DFT results

r²SCAN gives B solute at the (20-21)[1-210] symmetrical tilt grain boundary in hcp Ru (most stable interstitial site, one solute atom per 0.72 nm²) (remark: this method missed its lab check) a segregation energy with respect to the interstitial solute in bulk Ru (negative if bound) of -1.56 eV.